{"formula": "CdBe2Se3", "sg": "Cc", "xc": "r2SCAN", "formation energy [eV per atom]": -0.83}
{"formula": "Sr2Ca2SO3", "sg": "Imm2", "xc": "HSE06", "formation energy [eV per atom]": -2.56}
{"formula": "K3AgF4", "sg": "P63/mmc", "xc": "optB88-vdW", "remark": "doubtful: it includes the strain energy of another functional's geometry", "formation energy [eV per atom]": -2.58}
{"formula": "Sr4Pd4Au4As4Bi3Sb", "sg": "I4mm", "xc": "r²SCAN+SOC", "remark": "doubtful: it includes the strain energy of another functional's geometry", "formation energy [eV per atom]": -0.61}
{"formula": "Se3S5", "sg": "P1", "xc": "r²SCAN+D3(BJ)", "formation energy [eV per atom]": 0.03}
{"formula": "KAlSeS", "sg": "C2", "xc": "PBEsol", "formation energy [eV per atom]": -1.19}
{"formula": "Y5GeTe4", "sg": "I4/m", "xc": "OFR2", "remark": "doubtful: it includes the strain energy of another functional's geometry", "formation energy [eV per atom]": -1.44}
{"formula": "Au6In2Sn", "sg": "C2/m", "xc": "LDA", "formation energy [eV per atom]": -0.13}
{"formula": "WS2O", "sg": "Cmme", "xc": "revTPSS", "remark": "doubtful: it includes the strain energy of another functional's geometry", "formation energy [eV per atom]": -0.67}
{"formula": "Ta4AlSi", "sg": "I422", "xc": "WC", "remark": "doubtful: it includes the strain energy of another functional's geometry", "formation energy [eV per atom]": -0.37}
{"formula": "CsTl2NbTe3Se", "sg": "Cm", "xc": "r2SCAN", "formation energy [eV per atom]": -0.72}
{"formula": "NaAgGa2Se4", "sg": "I-4", "xc": "PBEsol", "formation energy [eV per atom]": -0.60}